Task: estimate the r²SCAN+rVV10 result for Cd5TeS4 (No. 119).
Answer: Eb (hydrogenic donor) 20.8 meV, orbit radius of a donor electron in the hydrogenic model 36.1 Å and static dielectric constant for point-charge screening 9.6

Q: What does r²SCAN+U give for BiCo8O4(PO4)3F4 (No. 1)?
A: The total magnetic moment per atom is 0.0 μB/atom.

Q: What does DD-r²SCANH with spin-orbit coupling give for RuAsTe (No. 14)?
A: The energy by which the lowest direct gap exceeds the band gap with the DD-r2SCANH functional is 0.30 eV.

Q: What does DFT (r2SCAN) give for the (100) surface of Al5Ge (Cmmm)?
A: The E_vac − EF is 4.3 eV.

Q: What does DFT (r2SCAN) give for Ni8Si (I4/mmm)?
A: The modulus of elasticity in shear is 99 GPa and the modulus of elasticity is 259 GPa.

Task: estimate the r²SCAN+rVV10 result for CuCdF4 (I4/mcm).
Answer: density 5.80 g/cm^3, ΔE vs. competing phases -12 meV per atom and cohesive energy 3.68 eV atom⁻¹

Q: What does DFT (r2SCAN) give for Ga2SnS (No. 122)?
A: The density is 4.82 g/cm^3, the ΔE vs. competing phases is 113 meV per atom and the cohesive energy is 3.25 eV atom⁻¹.

Q: What does DFT (r2SCAN) give for NdScGe (No. 139)?
A: The V/N is 25 A^3/atom.

Task: estimate the DFT (r2SCAN) result for BaCu2Ga2 (No. 15).
Answer: ΔEf -0.3 eV atom⁻¹

Task: estimate the DFT (r2SCAN) result for ZrSnO4 (No. 13).
Answer: computed electronic band gap 4.2 eV

Q: What does DFT (r2SCAN) give for Pb6SiO8 (No. 186)?
A: The V/N is 20 A^3/atom.

Q: What does r²SCAN+rVV10 give for the (100) surface of InSn2As (I-42d)?
A: The surface energy γ is 0.6 J/m^2.

Q: What does DFT (r2SCAN) give for Y2GeS (No. 141)?
A: The density is 4.99 g/cm^3, the ΔE vs. competing phases is -26 meV per atom, the cohesive energy is 5.50 eV atom⁻¹ and the electronic DOS g(EF) is 0.14 per eV per atom.

Task: estimate the r²SCAN+rVV10 result for KZnSb (No. 194).
Answer: energy cost of the most favourable interchange of two atoms of different species 2.20 eV

Q: What does r²SCAN0 give for BaHgHf7O16 (R3)?
A: The computed electronic band gap is 4.7 eV.

Task: estimate the DFT (r2SCAN) result for the (30-31) surface plane of Ti3Pb (No. 194).
Answer: E_vac − EF 4.0 eV